{"compound": "diffusion of Ta along the fcc Cu Σ5 (310)[001] symmetric tilt GB", "method": "RPBE", "remark": "the same calculation in r2SCAN missed its lab check", "segregation energy, E_seg, with respect to the most stable bulk site in Cu (negative for attraction) [eV]": -0.82}